First-principles data

Within r2SCAN, AlCuZr in Imma is found to have a maximum local magnetic moment of 0.61 μ_B, a magnetisation μ0M of 0.25 T, a magnitude of the spin polarization at the Fermi level of 2 % and a lowest energy among non-FM spin configurations, referenced to FM of 29 meV per magnetic atom.
Within HSE06, BiLiTe2 in P-3m1 is found to have a theoretical direct band gap of 1.46 eV.
Within r2SCAN, BiU2O2 in I4/mmm is found to have an atomic volume of 20.2 Å³/atom.
Within r2SCAN+U+rVV10, MnKO2 in C2/m is found to have an atomic volume of 12.8 Å³/atom.
CrNbN2 in P-6m2 (no spin) was studied in PBE, where its formation energy from the elements equals -0.66 eV per atom.
Within r2SCAN, Mo6InS8 Chevrel phase is found to have a D_calc of 5.65 g/cm³, a decomposition energy ΔEd (compound minus competing phases) of 13 meV per atom, a cohesive energy of the solid of 4.76 eV per atom and an electronic density of states at the Fermi level N(EF) of 0.48 per eV per atom.
Within r2SCAN, D019 Ni3Zr is found to have a D_calc of 8.65 g/cm³, a decomposition energy ΔEd (compound minus competing phases) of -32 meV per atom, a cohesive energy of the solid of 5.35 eV per atom and an electronic density of states at the Fermi level N(EF) of 0.33 per eV per atom. Experiment gives Ni3Zr (P63/mmc) a density of 8.3 g/cm³.
Rh9Y4Si5 in R-3m was studied in r2SCAN, where its net magnetic moment μ equals 0.00 μ_B/atom.
Cr2Ga3Bi3O12 in Ia-3d was studied in r2SCAN+U, where its net magnetic moment μ equals 0.00 μ_B/atom.
AuMgCsSe2 in Cccm was studied in r2SCAN, where its D_calc equals 5.56 g/cm³, its decomposition energy ΔEd (compound minus competing phases) equals 6 meV per atom and its cohesive energy of the solid equals 3.32 eV per atom.
AgNaF4 in I4/mcm was studied in G0W0 with spin-orbit coupling, where its theoretical bandgap energy equals 5.13 eV.
Co3Y2Ge5 in Ibam was studied in r2SCAN, where its maximum local magnetic moment equals 0.93 μ_B, its magnetisation μ0M equals 0.06 T, its magnitude of the spin polarization at the Fermi level equals 9 % and its lowest energy among non-FM spin configurations, referenced to FM equals 6 meV per magnetic atom.
Within r2SCAN, Ga2CaAs2 in R-3m is found to have a D_calc of 4.77 g/cm³, a decomposition energy ΔEd (compound minus competing phases) of -25 meV per atom and a cohesive energy of the solid of 3.48 eV per atom. Measurements on Ga2CaAs2 (trigonal) find a density of 4.793 g/cm³ (200 K, calculated from X-ray cell).
Within r2SCAN, BeMgO2 in P3_121 is found to have a r2SCAN high-frequency relative permittivity of 2.93.
Within r2SCAN+U, rubidium manganese trichloride in P6_3/mmc is found to have a D_calc of 3.01 g/cm³ and a decomposition energy ΔEd (compound minus competing phases) of -2 meV per atom. Experimentally, RbMnCl3 (hexagonal, hexagonal BaTiO3 type, P63/mmc) has a density of 3.1 g/cm³ (immersion).
beryllium nitride in R-3c was studied in PBE, where its D_calc equals 2.72 g/cm³, its decomposition energy ΔEd (compound minus competing phases) equals 210 meV per atom and its cohesive energy of the solid equals 5.19 eV per atom. In the lab, Be3N2 (cubic, Ia-3) shows a density of 2.71 g/cm³.